First-principles data

Task: estimate the rev-vdW-DF2 result for the reaction Ir(MeCp)(cod)* + O* → Ir(cod)* + cyclo[C(CH3)(O)CHCHCHCH]* on Ir(211) (cod: 1,5-cyclooctadiene) (remark: the saddle is only one stage's, and another may be higher; a much lower path may exist; DFT didn't follow the whole path).
Answer: Ir-C separation at the saddle point for the dissociating bond 2.06 angstrom, r(C···O) of the newly forming bond in the transition structure 2.34 angstrom, rigid-slab imaginary frequency at the first-order saddle point, given as a positive number 22 cm-1, net charge on the adsorbate at the saddle point (Bader partitioning) -0.37 e and zero-point vibrational energy correction to the forward reaction barrier 0.06 eV

Task: estimate the rev-vdW-DF2 result for the reaction Ir(Cp)* → Ir* + (Cp)* on Si-terminated IrSi(011) (axes b < a < c) (remark: a much lower path may exist; DFT didn't follow the whole path).
Answer: Ir-C separation at the saddle point for the dissociating bond 2.09 angstrom, rigid-slab imaginary frequency at the first-order saddle point, given as a positive number 125 cm-1, net charge on the adsorbate at the saddle point (Bader partitioning) -0.69 e and zero-point vibrational energy correction to the forward reaction barrier -0.05 eV

Task: estimate the rev-vdW-DF2 result for Ir(CH2CHCH2)(CO)3* dissociation into Ir(CO)3* and CH2CHCH2* on the Al/Ir-terminated IrAl(110) surface.
Answer: Ir-C separation at the saddle point for the dissociating bond 3.47 angstrom, rigid-slab imaginary frequency at the first-order saddle point, given as a positive number 49 cm-1, net charge on the adsorbate at the saddle point (Bader partitioning) -1.25 e and zero-point vibrational energy correction to the forward reaction barrier -0.05 eV